Calculated properties

LAK on r2SCAN geometries run on amorphous InGaZnO4 generated with a cooling rate of 270 K/ps, O atom (bonded to 2 Ga and 1 Zn; 2.58 Å from the defect) at an O vacancy (charge +2; the missing O was bonded to 2 In and 1 Ga; nearest metals Ga at 1.9 Å, In at 2.4 Å, In at 2.6 Å, Ga at 3.5 Å and Ga at 3.5 Å) (remark: such values missed their lab check; a learned potential made the glass; the sign means little, as η is near 1) finished: NQCC C_Q for ¹⁷O = 4.89 MHz